Simulation summary

tetragonal spinel cobalt manganite (at 600 kelvin) was studied in r²SCAN+U, where its cubic forces at classical thermal displacements percent of harmonic equals 24, its four phonon percent of heat carrying phonons scattering equals 10 and its tunnelling percent of conductivity equals 7.
Within r²SCAN+U and HSE06, FeAs2O6 in C2/m is found to have an electronic permittivity of 3.75, an ionic permittivity of 6.64, a refractive index of 1.94, a birefringence of 0.152, a reflectance below the gap of 0.102 and an electronic polarisability of 10.5 Å³ per formula unit.